Computed values

Calculations on Be on C's site in 4H-SiC [P63mc] (4H polytype, quasi-cubic (k) C site, charge -2, no free-carrier scattering, 1e20 defects/cm³, 300 K, relaxation-time approximation) with HSE06 (partly with r2SCAN force constants) + T-matrix and Boltzmann transport (remark: the same calculation in r2SCAN missed its lab check on dopants that give free carriers; the defect's scattering is probably a little low; the change in the bonds probably reaches beyond the atoms calculated) yield a frequency at which the cumulative κ$_{L}$ reaches 50% of its total of 3.8 THz and a phonon mean-free-path threshold below which 50% of heat conduction occurs of 1000 nm.
Calculations on a Li$_\text{Ge}$ center in diamond-cubic Ge [Fd-3m] (defect charge -1, spin moment 2 μ$_{B}$, concentration 1·10²⁰ cm⁻³, RTA solution at T = 300 K, neglecting scattering by free electrons and holes) with HSE06 (partly with r2SCAN force constants) + T-matrix and Boltzmann transport (remark: the same calculation in r2SCAN missed its lab check on dopants that give free carriers; leaves out scattering by the defect's spin or reorientation; rough, as its electronic state depends on the k-points; rough, as an atom is too loosely held to be harmonic) yield a frequency at which the cumulative κ$_{L}$ reaches 50% of its total of 0.85 THz and a phonon mean-free-path threshold below which 50% of heat conduction occurs of 530 nm.
Calculations on Se on C's site in C [Fd-3m] (charge +2, no free-carrier scattering, 1e20 defects/cm³, 300 K, relaxation-time approximation) with HSE06 (partly with r2SCAN force constants) + T-matrix and Boltzmann transport (remark: the same calculation in r2SCAN missed its lab check on dopants that give free carriers; from a small supercell, whose images affect the defect strongly) yield a frequency at which the cumulative κ$_{L}$ reaches 50% of its total of 6.3 THz and a phonon mean-free-path threshold below which 50% of heat conduction occurs of 350 nm.
Calculations on a Cu$_\text{Mg}$ center in MgO [Fm-3m] (defects of charge -1 at 1×10²⁰ cm⁻³, 300 K, single-mode relaxation time approximation, no scattering by free electrons or holes) with HSE06 (partly with r2SCAN force constants) + T-matrix and Boltzmann transport (remark: the same calculation in r2SCAN missed its lab check on dopants that give free carriers; the defect's scattering is probably a little low) yield a frequency at which the cumulative κ$_{L}$ reaches 50% of its total of 6.5 THz and a phonon mean-free-path threshold below which 50% of heat conduction occurs of 31 nm.
Calculations on a Cu$_\text{Al}$ center in α-Al$_{2}$O$_{3}$ (charge state -2, off-center Cu, free-carrier scattering neglected, defect concentration 1×10²⁰ cm⁻³, 300 K, RTA) with HSE06 (partly with r2SCAN force constants) + T-matrix and Boltzmann transport (remark: the same calculation in r2SCAN missed its lab check on dopants that give free carriers; the defect's scattering is probably a little low; may not be converged in the phonon mesh) yield a frequency at which the cumulative κ$_{L}$ reaches 50% of its total of 4.5 THz and a phonon mean-free-path threshold below which 50% of heat conduction occurs of 40 nm.
Calculations on a Na$_\text{Zn}$ center in wurtzite ZnO [P6$_{3}$mc] (defects of charge -1 at 1×10²⁰ cm⁻³, 300 K, single-mode relaxation time approximation, no scattering by free electrons or holes) with HSE06 (partly with r2SCAN force constants) + T-matrix and Boltzmann transport (remark: the same calculation in r2SCAN missed its lab check on dopants that give free carriers; the defect's scattering is probably a little low) yield a frequency at which the cumulative κ$_{L}$ reaches 50% of its total of 2.0 THz and a phonon mean-free-path threshold below which 50% of heat conduction occurs of 160 nm.
Calculations on a Ge$_\text{Al}$ center in wurtzite AlN (defects of charge +1 at 1×10²⁰ cm⁻³, 300 K, single-mode relaxation time approximation, no scattering by free electrons or holes) with HSE06 (partly with r2SCAN force constants) + T-matrix and Boltzmann transport (remark: the same calculation in r2SCAN missed its lab check on dopants that give free carriers; the defect's scattering is probably a little low) yield a frequency at which the cumulative κ$_{L}$ reaches 50% of its total of 3.6 THz and a phonon mean-free-path threshold below which 50% of heat conduction occurs of 390 nm.
Calculations on interstitial Zn in diamond cubic Si [Fd-3m] (neutral, 1e20 defects/cm³, 300 K, relaxation-time approximation) with r2SCAN + T-matrix and Boltzmann transport (remark: this method missed its lab check) yield a frequency at which the cumulative κ$_{L}$ reaches 50% of its total of 1.5 THz and a phonon mean-free-path threshold below which 50% of heat conduction occurs of 1400 nm.
With PBEsol (partly with r2SCAN force constants) + T-matrix and Boltzmann transport, we obtain for Ti on In's site in bixbyite In2O3 [Ia-3] (C2-symmetric In site, charge +1, no free-carrier scattering, 1e20 defects/cm³, 300 K, relaxation-time approximation) (remark: the same calculation in r2SCAN missed its lab check on dopants that give free carriers; the defect's scattering is probably a little low) a frequency at which the cumulative κ$_{L}$ reaches 50% of its total of 1.5 THz and a phonon mean-free-path threshold below which 50% of heat conduction occurs of 130 nm.
With r2SCAN + T-matrix and Boltzmann transport, we obtain for a S$_\text{P}$ center in 3C-GaP (defects of charge +1 at 1×10²⁰ cm⁻³, 300 K, single-mode relaxation time approximation, no scattering by free electrons or holes) (remark: this method missed its lab check on dopants that give free carriers; the defect's scattering is probably a little low) a frequency at which the cumulative κ$_{L}$ reaches 50% of its total of 1.9 THz and a phonon mean-free-path threshold below which 50% of heat conduction occurs of 770 nm.
With PBEsol (partly with r2SCAN force constants) + Boltzmann transport (3- and 4-phonon and isotope scattering), we obtain for cubic BAs [F-43m] (300 K, relaxation-time approximation) a frequency at which the cumulative κ$_{L}$ reaches 10% of its total of 2.7 THz, a frequency at which the cumulative κ$_{L}$ reaches 50% of its total of 5.4 THz and a frequency at which the cumulative κ$_{L}$ reaches 90% of its total of 7.0 THz.
Calculations on a Li$_\text{Hf}$ center in baddeleyite-type HfO$_{2}$ (defects of charge -3 at 1×10²⁰ cm⁻³, 300 K, single-mode relaxation time approximation, no scattering by free electrons or holes) with HSE06 (partly with r2SCAN force constants) + T-matrix and Boltzmann transport (remark: the same calculation in r2SCAN missed its lab check on dopants that give free carriers; the defect's scattering is probably a little low; the host's anharmonic force constants fit less well than usual; rough, as an atom is too loosely held to be harmonic) yield a frequency at which the cumulative κ$_{L}$ reaches 50% of its total of 2.1 THz and a phonon mean-free-path threshold below which 50% of heat conduction occurs of 29 nm.